First-principles data

According to PET-MAD-S 1.6 (machine-learned potential), tetragonal Ba₂H₂AtCl [#99] (remark: doubtful: the cell and its end members may not have kept one structure) has a mixing energy relative to BaHAt and BaHCl in the P4/nmm structure of 30.37 meV per atom.